optB88-vdW//rev-vdW-DF2 predicts that the conversion of adsorbed CH3C(CH)C(CH)CH3 and adsorbed oxygen into adsorbed CH3C(C)C(CH)CH3 and adsorbed OH on Ru(10-11) (remark: the same calculation in rev-vdW-DF2 missed its lab check) has an activation barrier with respect to the separately adsorbed reactants of 1.26 eV.
r2SCAN+rVV10//rev-vdW-DF2 predicts that the surface reaction Si2H6_ads + F_ads → SiH3SiH2_ads + HF_ads on Si-terminated TaSi2(10-12) (remark: the same calculation in rev-vdW-DF2 missed its lab check; an adsorbate has partly split; a lower path, on which other bonds change too, may exist; a much lower path may exist) has an activation barrier with respect to the separately adsorbed reactants of 2.46 eV.
RPBE//rev-vdW-DF2 gives the H2* + Cl* → HCl* + H* step on the Ni/Si-terminated (111) facet of NiSi an activation barrier with respect to the separately adsorbed reactants of 1.31 eV.
rev-vdW-DF2 predicts that the conversion of adsorbed CHC(O)CHO and adsorbed oxygen into adsorbed CHC(O)CO and adsorbed OH on Cu(111) (remark: this method missed its lab check) has an activation barrier with respect to the separately adsorbed reactants of 0.86 eV.
RPBE//rev-vdW-DF2 predicts that the reaction Ir(acac)3* + O* → Ir(acac)2* + CH3C(O)2CHC(CH3)O* on Ir(111) precovered with 5.0 O per nm² (1.61 nm² cell, acac: acetylacetonate) (remark: the barrier may be too low, as DFT didn't follow the whole path; the path may rise further; only an estimate, as no saddle converged) has an activation barrier with respect to the separately adsorbed reactants of 2.70 eV.
rev-vdW-DF2 gives the surface reaction MoNF2(ads) + H(ads) → MoNF(ads) + HF(ads) on Mo/N-terminated β-Mo2N(001) (remark: this method missed its lab check) an activation barrier with respect to the separately adsorbed reactants of 1.78 eV.
optB88-vdW//rev-vdW-DF2 predicts that Ti(NH2)Cl3* + H* → Ti(NH2)Cl2* + HCl* on TiN(100) (N/Ti termination) (remark: the same calculation in rev-vdW-DF2 missed its lab check; freeing the products takes more than this barrier; only an estimate, as no saddle converged; a reactant or product has no intact minimum) has an activation barrier with respect to the separately adsorbed reactants of 2.22 eV.
RPBE//rev-vdW-DF2 gives the reaction of adsorbed N2H4 with adsorbed Cl to form adsorbed NH2NH and HCl on the N-terminated (10-11) surface of ε-TaN (remark: probably too high; only an estimate, as no saddle converged; a reactant or product has no intact minimum) an activation barrier with respect to the separately adsorbed reactants of 1.73 eV.
rev-vdW-DF2 gives the surface reaction TiCl4(ads) + SiCl3(ads) → TiCl3(ads) + SiCl4(ads) on Si-terminated C54 TiSi2(111) (remark: this method missed its lab check; further bonds break past the saddle) an activation barrier with respect to the separately adsorbed reactants of 1.04 eV.
r2SCAN+rVV10//rev-vdW-DF2 gives the reaction of adsorbed NH3 with adsorbed O to give adsorbed NH2 and adsorbed OH on Ni-terminated δ-Ni2Si(100), indexed with b < a < c (remark: the same calculation in rev-vdW-DF2 missed its lab check) an activation barrier with respect to the separately adsorbed reactants of 0.79 eV.
optB88-vdW//rev-vdW-DF2 predicts that the conversion of adsorbed CHC and adsorbed oxygen into adsorbed C2 and adsorbed OH on Mo(111) (remark: the same calculation in rev-vdW-DF2 missed its lab check) has an activation barrier with respect to the separately adsorbed reactants of 0.97 eV.
r2SCAN+rVV10//rev-vdW-DF2 predicts that the reaction Ni(CH3CH(CH2)CH3)Cl* + H* → NiCl* + CH3CH(CH3)CH3* on Al/Ni-terminated NiAl(110) (remark: the same calculation in rev-vdW-DF2 missed its lab check) has an activation barrier with respect to the separately adsorbed reactants of 0.45 eV.
rev-vdW-DF2 gives the reaction CHCCCH2CHC* + O* → CHCCCHCHC* + OH* on Rh(211) (remark: this method missed its lab check) an activation barrier with respect to the separately adsorbed reactants of 1.17 eV.
optB88-vdW//rev-vdW-DF2 gives MoCl4* + SiI3* → MoCl3* + SiClI3* on tetragonal MoSi2(112) (Si termination) (remark: the same calculation in rev-vdW-DF2 missed its lab check; the surface itself rearranges; further bonds break past the saddle) an activation barrier with respect to the separately adsorbed reactants of 0.40 eV.
rev-vdW-DF2 gives the Langmuir–Hinshelwood step TaI4(ad) + Al(CH3CH(CH2)CH3)3I(ad) → Ta(CH3CH(CH2)CH3)I4(ad) + Al(CH3CH(CH2)CH3)2I(ad) on Al-terminated Al3Ta(110) (remark: this method missed its lab check; a lower path, on which other bonds change too, may exist; further bonds break past the saddle) an activation barrier with respect to the separately adsorbed reactants of 2.40 eV.
optB88-vdW//rev-vdW-DF2 gives the reaction Ir(EtCp)* + H* → Ir* + EtCpH* on Si-terminated IrSi(011) (axes b < a < c) (EtCpH: 1-ethylcyclopentadiene) (remark: the same calculation in rev-vdW-DF2 missed its lab check; the saddle is only one stage's, and another may be higher; a much lower path may exist; DFT didn't follow the whole path) an activation barrier with respect to the separately adsorbed reactants of 2.40 eV.
RPBE//rev-vdW-DF2 predicts that the reaction Nb(CH3)3Cl2* + H* → Nb(CH3)2Cl2* + CH4* on Si-terminated NbSi2(10-12) has an activation barrier with respect to the separately adsorbed reactants of 0.71 eV.
r2SCAN+rVV10//rev-vdW-DF2 gives the conversion of adsorbed CH3CC and adsorbed oxygen into adsorbed CH2CC and adsorbed OH on W(110) (remark: the same calculation in rev-vdW-DF2 missed its lab check) an activation barrier with respect to the separately adsorbed reactants of 1.84 eV.
rev-vdW-DF2 gives the conversion of adsorbed CH3CH(CH)NC(CH3)NCH(CH3)CH3 and adsorbed oxygen into adsorbed CH3CH(CH)NC(CH3)NCH(CH2)CH3 and adsorbed OH on Co(0001) (remark: this method missed its lab check) an activation barrier with respect to the separately adsorbed reactants of 1.34 eV.
optB88-vdW//rev-vdW-DF2 gives the reaction ZrCl4* + SiH3* → ZrCl3* + SiH3Cl* on Si-terminated ZrSi2(021) (axes c < a < b) (remark: the same calculation in rev-vdW-DF2 missed its lab check; the saddle has no imaginary mode on a rigid slab) an activation barrier with respect to the separately adsorbed reactants of 1.11 eV.